interfacial diffusion of Cu at the Rh(111)/β-Si₃N₄(0001) coincidence interface, coincidence-site match of 25:3 surface cells, θ = 30°, Si₃N₄ strain 2%, 2% by PBEsol (remark: the same calculation in r2SCAN missed its lab check; an idealized interface) -> energy of the substitutional Cu above the most stable state of Cu there 0.00 eV, energy of the pair of substitutional Cu and a vacancy on Rh sites above the most stable state of Cu there 0.76 eV, energy of the Cu interstitial or interstitialcy above the most stable state of Cu there 0.95 eV